* indium gallium zinc oxide (No. 10), vacancy-N pair (V_{O}–N_{O}), ordered cations, at the O sites with nearest neighbours 2 Ga + 2 Zn (d_avg = 1.99 Å) and 2 Ga + 2 Zn (d_avg = 1.99 Å), spin moment 1 μB in the +2 charge state and 0 μB in the +1 charge state, with the +2 state in a metastable geometry: r2SCAN (remark: the pair isn't bound at some charges; one charge would lose its carrier to a band; from an extrapolated curve; such values missed their lab check) relaxation energy (charge +2, from the geometry of charge +1) 0.57 eV, Huang Rhys factor (charge +2, from the geometry of charge +1) 16
* monoclinic hafnium(IV) oxide, Cu substituting for Hf (Cu_{Hf}), spin state with total moment 1 μB for defect charge -2 and 0 μB for defect charge -3: r2SCAN (remark: such values missed their lab check) relaxation energy (charge -2, from the geometry of charge -3) 1.05 eV, Huang Rhys factor (charge -2, from the geometry of charge -3) 26, effective phonon energy (charge -2, along the -2/-3 configuration coordinate) 33 meV, relaxation energy (charge -3, from the geometry of charge -2) 0.94 eV, Huang Rhys factor (charge -3, from the geometry of charge -2) 26, effective phonon energy (charge -3, along the -2/-3 configuration coordinate) 29 meV